Q: What does PBEsol give for MnFeSe2 (space group P-4m2)?
A: The calculated band gap is 0.00 eV.